Within RPBE ΔSCF on r2SCAN+rVV10 geometries, an N atom (bonded to 2 C, and to Cu of the surface) of intact adsorbed imidazole on pristine copper (111) substrate (adsorption density 1.14 nm⁻²) (remark: not checked against measurements; the hole is probably overscreened in this small cell) is found to have a core-level N 1s binding-energy shift (relative to N bonded to 2 C in gaseous imidazole, after adding the adsorbate-free surface's work function) of 0.01 eV. An N atom (bonded to 2 H and C, and to Ru of the surface) of intact adsorbed BuNH2 on Ru(0001) with one fcc-bound H atom per top-layer Ru atom (adsorption density 0.99 nm⁻²) was studied in RPBE ΔSCF on r2SCAN+rVV10 geometries (remark: not checked against measurements), where its core-level N 1s binding-energy shift (relative to N bonded to 2 H and C in gaseous BuNH2, after adding the adsorbate-free surface's work function) equals -0.52 eV. Within RPBE ΔSCF on r2SCAN+rVV10 geometries, an N atom (bonded to 3 C, and to Mo of the surface) of intact adsorbed NMe3 on pristine molybdenum (110) substrate (adsorption density 0.89 nm⁻²) (remark: not checked against measurements) is found to have a core-level N 1s binding-energy shift (relative to N bonded to 3 C in gaseous NMe3, after adding the adsorbate-free surface's work function) of 0.09 eV. Within PBEsol ΔSCF on r2SCAN geometries, the complex formed by Ga on a lattice site and N on a lattice site (GaSi–NSi) in c-Si (charge 0, atom: N with 3 Si at 1.87 to 1.88 Å, part of the defect) (remark: such values missed their lab check; one k-point can split like atoms by about 0.3 eV) is found to have a N 1s core-level binding energy shift relative to substitutional N on the Si site in charge state -1 of 0.82 eV. An N atom (bonded to 2 C and Zr, and to Hf of the surface) of intact adsorbed ZrCp(NMe2)3 on hydroxylated monoclinic HfO2(-111), with 2.3 terminal OH and 2.3 bridging OH per nm² (coverage 0.76 per nm²) was studied in PBEsol ΔSCF on r2SCAN+rVV10 geometries (remark: not checked against measurements), where its N 1s core-level shift (CLS) referenced to N with 2 C and one Zr as bonded neighbors in an isolated ZrCp(NMe2)3 molecule equals 0.09 eV. An N atom (in C4H12N2Si; bonded to 2 C and Si) of the adsorbed product of the step O-SiH(NMe2)2* + H → O-Si(NMe2)2* + H2 (earlier: SiH(NMe2)3 binds at O-H and loses NMe2 as HNMe2) on (101)-oriented α-cristobalite SiO2 with a single-silanol surface concentration of 4.9 × 10¹⁴ cm⁻² (adsorption density 0.61 nm⁻²) was studied in HSE06 ΔSCF on r2SCAN+rVV10 geometries (remark: not checked against measurements; the product may have lower forms), where its N 1s CLS (ref.: N bonded to 2 C and Si in SiH(NMe2)3 gas) equals 0.36 eV. An N atom (in H6NSi2; bonded to 2 Si, and to Zr of the surface) of reacted trisilylamine (split into SiH3 (on O) and H6NSi2 (on Zr)) on clean monoclinic ZrO2(-111) surface (adsorption density 0.75 nm⁻²) was studied in r2SCAN ΔSCF on r2SCAN+rVV10 geometries (remark: not checked against measurements; other products may be lower), where its EB(N 1s) − EB(N 1s of N bonded to 3 Si in gas-phase SiH3(NSi2H6)) equals -2.18 eV, its initial-state term of ΔEB(N 1s) relative to N attached to 3 Si in SiH3(NSi2H6) gas equals -0.53 eV and its N 1s BE shift due to final-state effects, referenced to N with 3 bonded Si neighbors in SiH3(NSi2H6) vapor equals -1.65 eV. An N atom (bonded to 3 Si at 1.71 to 1.78 Å; 1.8 Å from the defect's centre; 0.6 Å into the amorphous Si3N4 from the interface) at a Si dangling bond (backed by three N) (charge 0; spin moment 1 μB; 2.3 Å into the amorphous Si3N4 from the interface) in a stack of SiO2 over Si3N4 (model #2) was studied in r2SCAN ΔSCF on HSE06 geometries (remark: atoms' shifts narrowly missed their lab check; one small model of the interface; the mean of any spin-split line), where its N 1s CLS vs. the same atom with the defect absent equals -0.09 eV. Within PBEsol ΔSCF on r2SCAN+rVV10 geometries, an N atom (in NH2; bonded to 2 H, and to O of the surface; accepting an H bond from O) of reacted NH (turned into NH2 (with H from the slab, on O)) on hydroxylated α-Al2O3(0001), with 15.3 bridging OH per nm² (coverage 0.73 per nm²) (remark: not checked against measurements; other products may be lower) is found to have an EB(N 1s) − EB(N 1s of N bonded to 3 H in gas-phase NH3) of -1.03 eV. Within r2SCAN ΔSCF on r2SCAN+rVV10 geometries, an N atom (in C6H19HfN4; bonded to 2 C and Hf; one of 2 alike) of the adsorbed product of the step N-Hf(NEtMe)3* + N2H4 → N-Hf(NEtMe)2(NHNH2)* + HNEtMe (earlier: Hf(NEtMe)4 binds at N-H and loses NEtMe as HNEtMe) on β-Si3N4(0001) with 6.0 NH2 and 6.0 NH per nm² (coverage 0.67 per nm²) (remark: not checked against measurements; the product may have lower forms) is found to have an EB(N 1s) − EB(N 1s of N bonded to 2 C and one Hf in gaseous TEMAH) of -1.56 eV, a nitrogen 1s chemical shift (initial-state part only) vs. N bonded to 2 C and Hf in gas-phase tetrakis(ethylmethylamino)hafnium of -0.81 eV and a final-state contribution to the N 1s core-level shift relative to N bonded to 2 C and Hf in gas-phase Hf(NEtMe)4 of -0.75 eV. Within PBEsol ΔSCF on r2SCAN+rVV10 geometries, an N atom (bonded to 2 C and Hf, and to Si of the surface; one of 3 alike) of intact adsorbed Hf(NMe2)4 on clean CoSi2(111) with the surface stacking sequence Si/Co/Si (adsorption density 0.91 nm⁻²) (remark: not checked against measurements) is found to have a N 1s XPS chemical shift vs. N bonded to 2 C and Hf in tetrakis(dimethylamido)hafnium vapor with the work function of the adsorbate-free surface added of 1.21 eV. Substitutional Sr on the Al site (SrAl) in wurtzite AlN (P6_3mc) (charge -1, atom: N with 3 Al at 1.82 Å and 1 Sr at 2.30 Å, 2.3 Å from the defect) was studied in r2SCAN ΔSCF (remark: such values missed their lab check), where its N 1s core-electron binding energy shift (ΔCEBE) relative to the pristine lattice equals -1.63 eV, its initial-state component of the nitrogen 1s XPS chemical shift, referenced to the defect-free host equals -1.57 eV and its final-state term of the N 1s CLS (referenced to the defect-free bulk) equals -0.06 eV. Sn on Ga's site next to a vacancy of N in wurtzite GaN (P63mc) (charge 0, atom: N with 3 Ga at 1.96 to 1.98 Å and 1 Sn at 2.17 Å, 2.2 Å from the defect) was studied in PBEsol ΔSCF on r2SCAN geometries (remark: such values missed their lab check), where its N 1s core-electron binding energy shift (ΔCEBE) relative to the pristine lattice equals 0.10 eV. An N atom (bonded to 3 Si at 1.74 to 1.82 Å; 4.8 Å into the amorphous Si3N4 from the interface) in a stack of Si3N4 on (1-100) GaN was studied in PBEsol ΔSCF on HSE06 geometries (remark: atoms' shifts narrowly missed their lab check; one small model of the interface; includes this model's interface dipole), where its EB − ⟨EB⟩ for N 1s (average taken inside the GaN) equals -0.21 eV, its N 1s core-level shift in the initial-state approximation, referenced to the mean line inside the GaN equals -0.92 eV and its final-state part of the N 1s CLS (vs. GaN interior mean) equals 0.71 eV.